{"compound": "LaGe–F-terminated diamond(100) interface", "method": "r²SCAN with HSE06 band edges", "remark": "this method failed its lab check", "barrier height ΦBn [eV]": 0.27, "barrier height ΦBp [eV]": 5.02}